Simulation summary

Compound & Case & Method & Result \\
\hline
transition state of the gas-phase oxidative addition Ru(cymene) + CH3OH → RuH(cymene)(CH3O) & triplet path; cymene: p-cymene & ωB97X-D3(BJ) & breaking oxygen–hydrogen bond distance 1.39 Å; Mayer bond order for the O-H bond being cleaved 0.36; r_Ru–O (forming bond) 2.06 Å; Ru–O Mayer bond order (forming bond) 0.47; r_Ru–H (forming bond) 1.66 Å; Ru–H Mayer bond order (forming bond) 0.60 \\
the transition state of the gas-phase oxidative addition Rh(hfac)(CO)2 + CH3OH → RhH(CH3O)(hfac)(CO)2 & singlet path; hfac: hexafluoroacetylacetonate & ωB97X-D3(BJ) & breaking oxygen–hydrogen bond distance 1.48 Å; Mayer bond order for the O-H bond being cleaved 0.29; r_Rh–O (forming bond) 2.03 Å; Rh–O Mayer bond order (forming bond) 0.54; r_Rh–H (forming bond) 1.57 Å; Rh–H Mayer bond order (forming bond) 0.67 \\